Simulation summary

Au₈AgIn₂ (space group C2/m) / PBEsol / ρ_calc: 16.31 g/cm³ / average distance from each atom to its closest neighbor: 2.850 Å / lattice constant a: 15.07 Å / lattice parameter b: 4.086 Å / c-axis length: 6.640 Å / conventional unit cell angle β: 107.7 °